CeRuBiO [P4/nmm]
functional: rev-vdW-DF2
computed VBM–CBM gap: 0.00 eV

KLiTlAs [R3m]
functional: r²SCAN
atomic volume: 28.3 Å³/atom

Hf2Sn3S4Se6 [P3m1]
functional: r²SCAN+D3(BJ)
computed Eg (direct): 1.375 eV

Os3Ge [P63/mmc]
functional: HSE06
ΔHf: 0.55 eV atom⁻¹

UPt2Al3 [P6/mmm]
functional: MACE-MPA-0 (machine-learned potential)
remark: not the ground state
arithmetic mean of the Voigt and Reuss shear moduli: 68.10 GPa
aggregate Young's modulus Y (VRH): 175.6 GPa
C11: 213.3 GPa
C12: 88.74 GPa
C13: 98.33 GPa
C33: 260.4 GPa

RbUF6 [R-3]
functional: HSE06
remark: doubtful; without LO-TO splitting
highest phonon wavenumber at q = 0 (without LO–TO splitting): 615 cm-1

SrNiF4 [Cmcm], lattice parameters set to SrHgF4 values
functional: r²SCAN
net magnetization: 0.33 Bohr magnetons per atom

ReTe2Cl12 [P-1], -2.4% uniaxial deformation along [001]
functional: r²SCAN+rVV10
computed VBM–CBM gap: 1.39 eV

CoAu2In2 [P3m1]
functional: PBEsol
atomic volume: 18.6 Å³/atom

Tl2TeO2F4 [I4/m]
functional: SevenNet-l3i5 (machine-learned potential)
ΔHf: -1.63 eV atom⁻¹

InAl3SbAs3 [P3m1]
functional: PBE0
computed VBM–CBM gap: 1.72 eV

VAu5As [P4/mmm]
functional: PET-OMat-S (machine-learned potential)
remark: not the ground state
compression modulus: 109 GPa

MgPd3Cu2 [P-3m1], (10-10) plane strained biaxially by +4.5%, remaining dimensions unchanged
functional: PBEsol
reflectance (589 nm): 61.35 %
index of refraction at 589 nm: 2.157
extinction coefficient at 589 nm: 3.515
index of refraction at 193 nm: 1.103
extinction coefficient at 193 nm: 1.288

Ta7Co6 mu phase, at 6 gigapascals
functional: WC
computed VBM–CBM gap: 0.00 eV

VPt2Al4 [R-3m]
functional: r²SCAN
remark: not the ground state
C33: 296.6 GPa
C44: 72.87 GPa
maximum site-projected spin moment: 2.320 μ_B
Poisson's ratio νH in the Hill approximation: 0.271
polycrystalline P-wave velocity: 5.702 km s⁻¹
transverse sound velocity vt of the polycrystalline aggregate: 3.194 km s⁻¹

InSH [P-6m2], lattice parameters set to ScSH values
functional: PBEsol
average nearest-neighbor distance: 2.216 Å
mean distance d_avg of the 3 nearest atoms from the In site: 2.001 Å

Co5PtCu [I4mm]
functional: SevenNet-0 (machine-learned potential)
ΔHf: 0.05 eV atom⁻¹

BaAg2Pd [Cmcm], (100) plane strained biaxially by +1.6%, remaining dimensions unchanged
functional: PET-MAD-S 1.6 (machine-learned potential)
strain energy per atom: 3.047 meV/atom
half-trace of the in-plane stress tensor (compression negative): 1.208 GPa

ZnCdHg4S2Se4 [Cm]
functional: vdW-DF2
atomic volume: 30.7 Å³/atom

Al2IBr [C2/m]
functional: r²SCAN+D3(BJ)
atomic volume: 35.9 Å³/atom

AgF2H [R-3m]
functional: PBEsol
remark: doubtful
mh* (harmonic average over directions): 5.105 m₀

CaRhF6 [R-3m]
functional: SevenNet-0 (machine-learned potential)
remark: without LO-TO splitting
highest phonon wavenumber at q = 0 (without LO–TO splitting): 601 cm-1

FeNb2S6 [Cm], Cm ordered phase, 56% dissimilar pairs
functional: r²SCAN+D3(BJ)
volumetric mass density: 4.376 g cm⁻³
average nearest-neighbor distance: 2.356 Å
cell parameter a: 12.21 Å
b: 9.796 Å
c-axis length: 5.578 Å
angle β between the conventional lattice vectors a and c: 99.12 degrees

Fe2AgAl3 [P4/mmm]
functional: PBEsol
transverse sound velocity vt of the polycrystalline aggregate: 3.384 km s⁻¹
Debye temperature (elastic): 478.7 K